the 180° domain wall on (100) in polar orthorhombic (Pca21) HfO2, with the tetragonal pattern kept and the polar layers shifted by half a cell, strained across the polar axis by 0% along a and -1.5% along b by r2SCAN+rVV10 (remark: not checked against measurements) -> calculated band gap (of a single domain, on the supercell's k-mesh) 5.0 eV, calculated band gap (with the walls, on the supercell's k-mesh) 5.0 eV, valence band edge relative to a single domain's 0.03 eV, conduction band edge relative to a single domain's 0.00 eV
antipolar orthorhombic (Pbca) ZrO2 with Mg on 3.12% of the cation sites and compensating vacancies on 1.56% of the O sites, clamped to the polar phase's (111) plane at 0% biaxial strain, in its own lowest orientation, one quasi-random Zr31MgO63 cell by HSE06 on r2SCAN+rVV10 geometries (remark: not checked against measurements) -> calculated band gap (counting any defect levels) 5.2 eV
Hf$_{0.5}$Zr$_{0.5}$O$_2$, antipolar o-phase (Pbca), Ge on 6.25% of cation sites, 3.12% of O sites vacant and uncompensated, relaxed lattice parameters and positions (zero stress), one Hf$_{15}$Zr$_{15}$Ge$_2$O$_{62}$ SQS, no configurational averaging by r2SCAN+rVV10 (remark: not checked against measurements) -> calculated band gap (counting any defect levels) 3.0 eV
zinc blende ZnO doped with 75% Mg on the cation sites, relaxed lattice parameters and positions (zero stress), one Mg$_{36}$Zn$_{12}$O$_{48}$ SQS, no configurational averaging by HSE06 on r2SCAN+rVV10 geometries (remark: this method missed its lab check) -> calculated band gap (counting any defect levels) 4.3 eV